Q: What does GGA-PBEsol give for Cl6CsLiSn (space group P312)?
A: The mean electronic relative permittivity is 2.710, the long-wavelength refractive index (mean over directions) is 1.646 and the birefringence (extraordinary less ordinary index) is -0.071.

Q: What does GGA-PBEsol give for BiGa2Rh4SbTa4 (space group I-4) (remark: doubtful)?
A: The mean electronic relative permittivity is 21.12 and the long-wavelength refractive index (mean over directions) is 4.596.